adsorbed AlCl3 on Al/Co-terminated CoAl(110) by rev-vdW-DF2 (remark: some starts fell apart, so it may be short-lived) => shortest bond from adsorbate Al to surface Co 2.31 Å, shortest bond from adsorbate Al to surface Al 3.11 Å, shortest bond from adsorbate Cl to surface Al 2.69 Å, shortest bond from adsorbate Cl to surface Co 2.38 Å, longest Al-Cl bond length within the adsorbate 2.33 Å